Simulation summary

PBEsol predicts that InGa2Al2P5 (C2221, #20) (remark: doubtful: it relaxed to a cell whose proportions differ from the given one's by over 8%) has a formation energy of -0.42 eV per atom.

RPA@PBEsol predicts that PtNi2 (P-3m1, #164) (remark: doubtful: it includes the strain energy of another functional's geometry) has a formation energy of -0.04 eV per atom.

SevenNet-0 (machine-learned potential) gives NbCo2Al3 (P4/mmm, #123) a formation energy of -0.57 eV per atom.

r²SCAN predicts that LaPdAl5 (P4/mmm, #123) has a formation energy of -0.48 eV per atom.

rVV10 gives C6F8O4 (P-1, #2) a formation energy of -1.33 eV per atom.

LDA predicts that In2Ga2P2AsSb (C2, #5) (remark: doubtful: it includes the strain energy of another functional's geometry) has a formation energy of -0.20 eV per atom.

SCAN gives MgAg2SnTe4 (Ama2, #40) (remark: doubtful: it includes the strain energy of another functional's geometry) a formation energy of -0.32 eV per atom.

PBEsol predicts that Mg4IrCu3 (P4/mmm, #123) has a formation energy of -0.12 eV per atom.

rev-vdW-DF2 predicts that TiSn2PtTe8 (Cm, #8) has a formation energy of -0.32 eV per atom.

r2SCAN+rVV10 gives Sc3Hf2TaIr6 (Cmmm, #65) a formation energy of -0.95 eV per atom.

r²SCAN predicts that ZrTiCo2 (Fm-3m, #225) has a formation energy of -0.35 eV per atom.

LDA predicts that YAg2Ga2 (I4/mmm, #139) (remark: doubtful: it includes the strain energy of another functional's geometry) has a formation energy of -0.42 eV per atom.

PBEsol gives CoRh6Pt (P4/mmm) a formation energy of 0.02 eV per atom.

PBEsol+D3(BJ) gives C10H8BF2N2 (P-1, #2) (remark: doubtful: it includes the strain energy of another functional's geometry) a formation energy of -0.38 eV per atom.

r²SCAN predicts that WCo2Ni2Al5 (R3m) (remark: doubtful: it includes the strain energy of another functional's geometry) has a formation energy of -0.35 eV per atom.

PBEsol predicts that La5InSe4 (I4/m, #87) has a formation energy of -1.68 eV per atom.